Simulation summary

* BaSr₂O (barium strontium oxide) in Fd3̄m, no. 227: r2SCAN+rVV10 n(Ba 5p) per atom summed over filled states 6.0, barycentre of the filled part of the Ba 5p band referenced to the Fermi energy -14.72 eV, n(O 2p) per atom summed over filled states 5.4, barycentre of the filled part of the O 2p band referenced to the Fermi energy -3.36 eV